Calculated properties

Compound	Space group	Case	Theory	Mean separation of the defect's boron atom from 2 neighbouring nitrogen atoms [Å]
wurtzite GaN	P63mc	B on Ga's site next to Mg on Ga's site, charge 0, C1 symmetry	HSE06 at r2SCAN's lattice	1.508